DFT results

Within mBEEF, a neutral iron monovacancy (V_Fe) in FeGaAl (I4mm) (27-atom simulation cell) is found to have a calculated energy of the lowest unoccupied state relative to the highest occupied state of 0.079 eV.

A neutral indium monovacancy (V_In) (site 2 of 4) in In6N2P3As (Cm) (36-atom simulation cell) was studied in DFT-LDA (remark: doubtful: the moment doesn't fit the electron count, so bands are partly filled on this k-mesh), where its calculated energy of the lowest unoccupied state relative to the highest occupied state equals 0.000 eV.

Neutral antisite cadmium on the mercury sublattice (Cd_Hg) in Cd2HgSeTe2 (Cm) (36-atom simulation cell) was studied in DFT-LDA, where its calculated energy of the lowest unoccupied state relative to the highest occupied state equals 0.047 eV.

A nickel dopant on a copper site (Ni_Cu) in AgCuHgGeS4 (I-4) (substituted fraction x = 1/4) was studied in DFT (PBEsol), where its calculated energy of the lowest unoccupied state relative to the highest occupied state equals 0.000 eV.

A neutral gallium monovacancy (V_Ga) (next to 3 N and 1 P) in Ga6N2P3As (P3m1) (48-atom simulation cell) was studied in HSE06 hybrid DFT (remark: doubtful: the moment doesn't fit the electron count, so bands are partly filled on this k-mesh), where its calculated energy of the lowest unoccupied state relative to the highest occupied state equals 0.000 eV, its net μ_spin per cell equals 2 μ_B and its largest atomic spin magnetic moment equals 0.482 μ_B.

Within DFT-LDA, a neutral sulfur monovacancy (V_S) in AgAsS (Pnma) (48-atom simulation cell) is found to have a calculated energy of the lowest unoccupied state relative to the highest occupied state of 0.156 eV.

An iodine dopant on a sulfur site (I_S) (site 2 of 2) in 4H-zinc sulphide (P63mc) (substituted fraction x = 1/16) was studied in HSE06 hybrid DFT, where its calculated energy of the lowest unoccupied state relative to the highest occupied state equals 0.000 eV.

Within HSE06 hybrid DFT, an arsenic dopant on a tellurium site (As_Te) (next to 1 Cd, 2 Mg and 1 Zn) in MgCdZn2Te4 (Pm) (6.25% As doping) (remark: doubtful: the moment doesn't fit the electron count, so bands are partly filled on this k-mesh) is found to have a calculated energy of the lowest unoccupied state relative to the highest occupied state of 0.000 eV.